Calculations on NaZr2VF11 (space group C2/m) with r2SCAN+U yield an elastic constant (C46) of -7.3 GPa. Calculations on Sc2P3N7 (space group P-421m) with r²SCAN yield an elastic constant (C11) of 420 GPa, an elastic constant (C12) of 157 GPa, an elastic constant (C13) of 66.5 GPa, an elastic constant (C33) of 364 GPa, an elastic constant (C44) of 77.9 GPa and an elastic constant (C66) of 169 GPa.